Sr$_{2}$Lu$_{2}$Cu$_{2}$Se$_{3}$S$_{3}$ (No. 8) | DFT (PBEsol) | conduction-band effective mass 0.59 m_e
intermetallic TiTa$_{3}$Nb$_{4}$ (No. 123) | PET-OMat-S (machine-learned potential) (remark: without LO-TO splitting) | highest optical phonon frequency at Γ 200 cm^-1